Calculated properties

We ran LDA on InGaS2 (P21/m) ((010) in-plane biaxial strain of +0.8%) (remark: without LO-TO splitting) and found that its maximum zone-center phonon frequency (no LO-TO splitting) is 423 1/cm.
When chalcopyrite AuInTe2 is calculated with PBEsol+D3(BJ), the V/N is 31.5 Å^3/atom.
We ran HSE06 on AgHI2 (I4/mcm) (in the unit cell of KHI2) and found that its calculated band-gap energy is 1.87 eV.
When 1T-zirconium ditelluride (P-3m1) is calculated with rVV10, the calculated band-gap energy is 0.00 eV.